With HSE, we obtain for interstitial H near the interface of amorphous Al2O3 on β-Ga2O3(-201) (1.2 Å into the amorphous Al2O3 from interface 2, bonded to 1 O at charge +1, bonded to 1 Ga at charge -1) (remark: one site in one model; a metastable level; this method missed its lab check; includes rebonding) a vertical level above valence band of β-Ga2O3 (charge 0 to -1) of 4.44 eV, a relaxation energy after the vertical transition (charge 0 to -1) of 2.22 eV, a vertical level above valence band of β-Ga2O3 (charge -1 to 0) of 0.79 eV, a relaxation energy after the vertical transition (charge -1 to 0) of 1.42 eV and a mass-weighted displacement ΔQ between the charge states (0/-1) of 3.5 amu^½ Å.